PBEsol on r2SCAN+rVV10 geometries gives perovskite-phase SrTiO$_3$ with 2 lanthanum substituted for strontium and 1 strontium vacancy for every 8 formula units (lowest-energy config. found, stress = 0, SG P-4m2, pseudocubic a ≤ b ≤ c) (remark: not checked against measurements) an average Born effective charge of La along the a axis of 4.02 e, a site-averaged b-axis Born effective charge of lanthanum of 4.02 e, an average dynamical effective charge of lanthanum in the c direction of 4.42 e, an average Born effective charge of Sr along the a axis of 2.55 e, a site-averaged b-axis Born effective charge of strontium of 2.55 e and an average dynamical effective charge of strontium in the c direction of 2.56 e.

harmonic transition-state theory on r2SCAN+rVV10//rev-vdW-DF2 gives OH_ads → H_ads + O_ads on θ-CuAl$_2$(001), Al-terminated (remark: the same calculation in rev-vdW-DF2 missed its lab check on barriers) a log10 k$_f$(200 °C) in s⁻¹ of 5.1, a log10 k$_f$(300 °C) in s⁻¹ of 6.4, a log10 k$_f$(400 °C) in s⁻¹ of 7.4 and a log10(k$_{rev}$/s⁻¹) at 300 °C, per site at unit coverages of 0.7.

r2SCAN + T-matrix and Boltzmann transport predicts that niobium at the silicon position ($\mathrm{Nb_{Si}}$) in 3C-silicon carbide (charge state +1, free-carrier scattering neglected, defect concentration 1 × 10²⁰ cm⁻³) (remark: this method missed its lab check on dopants that give free carriers; the defect's scattering is probably a little low; may not be converged in the phonon mesh) has a phonon thermal conductivity k$_{ph}$ at 300 K for a Casimir length of 20 nm of 29.6 W/(m·K), a phonon thermal conductivity k$_{ph}$ at 300 K for a Casimir length of 100 nm of 62.8 W/(m·K) and a phonon thermal conductivity k$_{ph}$ at 300 K for a Casimir length of 1000 nm of 100 W/(m·K).

r²SCAN gives a single Ru vacancy in amorphous Ru$_{50}$Zr$_{50}$ (averaged over the different sites) (remark: not checked against measurements; a learned potential made the glass; sites were chosen for an easy hop of the host's atom) a vacancy-mediated migration barrier of an adjacent Ru atom into the empty site of 1.00 eV.